Q: What does DFT (r2SCAN) give for SrRh₃ (R3̄m)?
A: The 4d orbital population per Rh atom (occupied states) is 8.4 and the DOS-weighted average of E − E_F over occupied Rh 4d states is -2.21 eV.

Task: estimate the DFT (r2SCAN) result for YPtGa₄ (Cmcm).
Answer: 4p orbital population per Ga atom (occupied states) 2.1 and DOS-weighted average of E − E_F over occupied Ga 4p states -3.87 eV

Task: estimate the r2SCAN+rVV10 result for Na₂TlYCl₆ (R3̄).
Answer: 6s orbital population per Tl atom (occupied states) 2.0, centre of gravity of the occupied Tl 6s states with respect to the top of the valence band -2.67 eV, 6p orbital population per Tl atom (occupied states) 0.7, 4d orbital population per Y atom (occupied states) 1.6, 3p orbital population per Cl atom (occupied states) 5.6 and centre of gravity of the occupied Cl 3p states with respect to the top of the valence band -1.73 eV

Q: What does DFT (r2SCAN) give for SrGaO(BO3) (Pccn)?
A: The 2p orbital population per O atom (occupied states) is 5.0 and the centre of gravity of the occupied O 2p states with respect to the top of the valence band is -2.06 eV.

Q: What does r2SCAN+rVV10 give for HgIn₂Ga₂Cl₆ (P1̄)?
A: The 5d orbital population per Hg atom (occupied states) is 10, the centre of gravity of the occupied Hg 5d states with respect to the top of the valence band is -5.04 eV, the 5s orbital population per In atom (occupied states) is 1.9, the centre of gravity of the occupied In 5s states with respect to the top of the valence band is -2.49 eV, the 5p orbital population per In atom (occupied states) is 0.8 and the 4s orbital population per Ga atom (occupied states) is 1.0.

Task: estimate the r2SCAN+rVV10 result for potassium lead chloride (P2₁/c).
Answer: 3p orbital population per K atom (occupied states) 6.0, centre of gravity of the occupied K 3p states with respect to the top of the valence band -11.90 eV, 6s orbital population per Pb atom (occupied states) 2.0, centre of gravity of the occupied Pb 6s states with respect to the top of the valence band -5.88 eV, 6p orbital population per Pb atom (occupied states) 1.2 and 3p orbital population per Cl atom (occupied states) 5.5

Q: What does r2SCAN+rVV10 give for K4PoSe (P4/mmm)?
A: The 3p orbital population per K atom (occupied states) is 6.0, the centre of gravity of the occupied K 3p states with respect to the top of the valence band is -13.62 eV, the 6p orbital population per Po atom (occupied states) is 5.3, the centre of gravity of the occupied Po 6p states with respect to the top of the valence band is -0.34 eV, the 4p orbital population per Se atom (occupied states) is 5.4 and the centre of gravity of the occupied Se 4p states with respect to the top of the valence band is -0.53 eV.

Q: What does r2SCAN+rVV10 give for C17H13ClFNO3 (P-1)?
A: The 2p orbital population per C atom (occupied states) is 2.7, the centre of gravity of the occupied C 2p states with respect to the top of the valence band is -5.18 eV, the 1s orbital population per H atom (occupied states) is 0.7, the centre of gravity of the occupied H 1s states with respect to the top of the valence band is -5.59 eV, the 2p orbital population per O atom (occupied states) is 4.5 and the centre of gravity of the occupied O 2p states with respect to the top of the valence band is -4.27 eV.

Task: estimate the DFT (r2SCAN) result for NaSr₂TeO₆ (P2₁/c).
Answer: 5s orbital population per Te atom (occupied states) 0.6, DOS-weighted average of E − E_F over occupied Te 5s states -8.47 eV, 5p orbital population per Te atom (occupied states) 1.2, DOS-weighted average of E − E_F over occupied Te 5p states -4.63 eV, 2p orbital population per O atom (occupied states) 5.1 and DOS-weighted average of E − E_F over occupied O 2p states -1.78 eV

Task: estimate the DFT (r2SCAN) result for Ca₂Ag₅Zn₅ (Pmmm).
Answer: 4d orbital population per Ag atom (occupied states) 9.9, DOS-weighted average of E − E_F over occupied Ag 4d states -5.24 eV, 3d orbital population per Zn atom (occupied states) 10 and DOS-weighted average of E − E_F over occupied Zn 3d states -7.58 eV

Task: estimate the DFT (r2SCAN) result for Sc₃AsS (Pnma).
Answer: 3p orbital population per S atom (occupied states) 4.7 and DOS-weighted average of E − E_F over occupied S 3p states -5.54 eV

Task: estimate the DFT (r2SCAN) result for Fe3Ni2Pd2 (Cmmm).
Answer: 3d orbital population per Fe atom (occupied states) 6.5, DOS-weighted average of E − E_F over occupied Fe 3d states -3.36 eV, 3d orbital population per Ni atom (occupied states) 8.8, DOS-weighted average of E − E_F over occupied Ni 3d states -2.36 eV, 4d orbital population per Pd atom (occupied states) 9.3 and DOS-weighted average of E − E_F over occupied Pd 4d states -3.51 eV

Task: estimate the r2SCAN+U+rVV10 result for C5H11MnNO6 (Cc).
Answer: 2p orbital population per N atom (occupied states) 3.2, centre of gravity of the occupied N 2p states with respect to the top of the valence band -7.84 eV, 1s orbital population per H atom (occupied states) 0.6, centre of gravity of the occupied H 1s states with respect to the top of the valence band -6.45 eV, 3d orbital population per Mn atom (occupied states) 5.2 and centre of gravity of the occupied Mn 3d states with respect to the top of the valence band -2.05 eV

Task: estimate the r2SCAN+rVV10 result for Cs3Rb4KCl8 (R-3m).
Answer: 3p orbital population per Cl atom (occupied states) 5.8 and centre of gravity of the occupied Cl 3p states with respect to the top of the valence band -0.33 eV

Task: estimate the r2SCAN+rVV10 result for Cs2RbInCl6 (Pmmn).
Answer: 5p orbital population per In atom (occupied states) 1.4, 3p orbital population per Cl atom (occupied states) 5.6 and centre of gravity of the occupied Cl 3p states with respect to the top of the valence band -0.90 eV

Q: What does DFT (r2SCAN) give for Cr₃GaCN (P3̄m1)?
A: The 3d orbital population per Cr atom (occupied states) is 4.8, the DOS-weighted average of E − E_F over occupied Cr 3d states is -2.89 eV, the 4s orbital population per Ga atom (occupied states) is 1.1, the DOS-weighted average of E − E_F over occupied Ga 4s states is -6.82 eV, the 4p orbital population per Ga atom (occupied states) is 2.2 and the DOS-weighted average of E − E_F over occupied Ga 4p states is -3.75 eV.

Task: estimate the DFT (r2SCAN) result for La8In2Ga (Immm).
Answer: 5d orbital population per La atom (occupied states) 2.2, DOS-weighted average of E − E_F over occupied La 5d states -1.14 eV, 4f orbital population per La atom (occupied states) 0.1, DOS-weighted average of E − E_F over occupied La 4f states -0.81 eV, 5s orbital population per In atom (occupied states) 1.1 and DOS-weighted average of E − E_F over occupied In 5s states -5.34 eV

Task: estimate the r2SCAN+rVV10 result for C20H12CuN2O4 (P21/c).
Answer: 2p orbital population per N atom (occupied states) 3.6, centre of gravity of the occupied N 2p states with respect to the top of the valence band -5.39 eV, 1s orbital population per H atom (occupied states) 0.7, centre of gravity of the occupied H 1s states with respect to the top of the valence band -6.35 eV, 3d orbital population per Cu atom (occupied states) 9.3 and centre of gravity of the occupied Cu 3d states with respect to the top of the valence band -2.22 eV

Q: What does DFT (r2SCAN) give for La₃Ag₇Si₄ (C2/m)?
A: The 3p orbital population per Si atom (occupied states) is 3.2 and the DOS-weighted average of E − E_F over occupied Si 3p states is -2.44 eV.

Q: What does DFT (r2SCAN) give for Y2Pt4In3Sn (P-4m2)?
A: The 5p orbital population per In atom (occupied states) is 2.3, the DOS-weighted average of E − E_F over occupied In 5p states is -3.37 eV, the 5s orbital population per Sn atom (occupied states) is 1.3, the DOS-weighted average of E − E_F over occupied Sn 5s states is -8.14 eV, the 5p orbital population per Sn atom (occupied states) is 2.8 and the DOS-weighted average of E − E_F over occupied Sn 5p states is -3.79 eV.

Task: estimate the r2SCAN+rVV10 result for CsThBS4 (P21/m).
Answer: 3p orbital population per S atom (occupied states) 4.5 and centre of gravity of the occupied S 3p states with respect to the top of the valence band -2.07 eV

Task: estimate the DFT (r2SCAN) result for Sr₂MgSbO₆ (R3̄).
Answer: 5s orbital population per Sb atom (occupied states) 0.6, DOS-weighted average of E − E_F over occupied Sb 5s states -7.37 eV, 5p orbital population per Sb atom (occupied states) 1.0, DOS-weighted average of E − E_F over occupied Sb 5p states -4.20 eV, 2p orbital population per O atom (occupied states) 5.2 and DOS-weighted average of E − E_F over occupied O 2p states -1.83 eV

Q: What does DFT (r2SCAN) give for iron tetraphosphide (C2/c)?
A: The 3d orbital population per Fe atom (occupied states) is 7.1, the centre of gravity of the occupied Fe 3d states with respect to the top of the valence band is -1.79 eV, the 3p orbital population per P atom (occupied states) is 3.4 and the centre of gravity of the occupied P 3p states with respect to the top of the valence band is -4.77 eV.

Task: estimate the DFT (r2SCAN) result for Ce3NdPm2N6 (C2/m).
Answer: 5d orbital population per Ce atom (occupied states) 1.6, DOS-weighted average of E − E_F over occupied Ce 5d states -2.92 eV, 4f orbital population per Ce atom (occupied states) 1.0, DOS-weighted average of E − E_F over occupied Ce 4f states -1.12 eV, 5d orbital population per Nd atom (occupied states) 1.6 and DOS-weighted average of E − E_F over occupied Nd 5d states -2.67 eV

Task: estimate the r2SCAN+rVV10 result for Cs5TaO4F2 (Amm2).
Answer: 2p orbital population per F atom (occupied states) 5.8 and centre of gravity of the occupied F 2p states with respect to the top of the valence band -1.72 eV

Task: estimate the r2SCAN+U result for MgMnTaO6 (P42nm).
Answer: 3d orbital population per Mn atom (occupied states) 4.7, DOS-weighted average of E − E_F over occupied Mn 3d states -4.20 eV, 5d orbital population per Ta atom (occupied states) 2.3, DOS-weighted average of E − E_F over occupied Ta 5d states -3.97 eV, 2p orbital population per O atom (occupied states) 4.9 and DOS-weighted average of E − E_F over occupied O 2p states -2.72 eV

Task: estimate the DFT (r2SCAN) result for ordered Ba₀.₅Sr₀.₂₅Ca₀.₂₅O (P2/m).
Answer: 5p orbital population per Ba atom (occupied states) 5.9, centre of gravity of the occupied Ba 5p states with respect to the top of the valence band -10.86 eV, 2p orbital population per O atom (occupied states) 5.4 and centre of gravity of the occupied O 2p states with respect to the top of the valence band -0.87 eV

Task: estimate the DFT (r2SCAN) result for YMg2MnH8 (P-3m1).
Answer: 4d orbital population per Y atom (occupied states) 1.9, centre of gravity of the occupied Y 4d states with respect to the top of the valence band -3.77 eV, 3d orbital population per Mn atom (occupied states) 6.5, centre of gravity of the occupied Mn 3d states with respect to the top of the valence band -1.03 eV, 1s orbital population per H atom (occupied states) 1.3 and centre of gravity of the occupied H 1s states with respect to the top of the valence band -4.45 eV

Task: estimate the r2SCAN+rVV10 result for NaSrAs (P-62m).
Answer: 4s orbital population per As atom (occupied states) 1.8, centre of gravity of the occupied As 4s states with respect to the top of the valence band -9.20 eV, 4p orbital population per As atom (occupied states) 4.9 and centre of gravity of the occupied As 4p states with respect to the top of the valence band -1.11 eV

Task: estimate the r2SCAN+rVV10 result for C₂H₆ClN₃OS (P2₁/c).
Answer: 2p orbital population per C atom (occupied states) 2.4, centre of gravity of the occupied C 2p states with respect to the top of the valence band -5.85 eV, 1s orbital population per H atom (occupied states) 0.5, centre of gravity of the occupied H 1s states with respect to the top of the valence band -7.58 eV, 2p orbital population per O atom (occupied states) 5.0 and centre of gravity of the occupied O 2p states with respect to the top of the valence band -3.95 eV

Task: estimate the DFT (r2SCAN) result for Ba₂ZnF₆ (I4/mmm).
Answer: 5p orbital population per Ba atom (occupied states) 5.9, centre of gravity of the occupied Ba 5p states with respect to the top of the valence band -9.54 eV, 3d orbital population per Zn atom (occupied states) 9.9, centre of gravity of the occupied Zn 3d states with respect to the top of the valence band -3.19 eV, 2p orbital population per F atom (occupied states) 5.8 and centre of gravity of the occupied F 2p states with respect to the top of the valence band -2.25 eV

Q: What does DFT (r2SCAN) give for ordered NiGe₀.₂₅Si₀.₇₅ (Pm)?
A: The 3d orbital population per Ni atom (occupied states) is 8.9, the DOS-weighted average of E − E_F over occupied Ni 3d states is -2.95 eV, the 4s orbital population per Ge atom (occupied states) is 1.5, the DOS-weighted average of E − E_F over occupied Ge 4s states is -9.44 eV, the 4p orbital population per Ge atom (occupied states) is 2.9 and the DOS-weighted average of E − E_F over occupied Ge 4p states is -4.58 eV.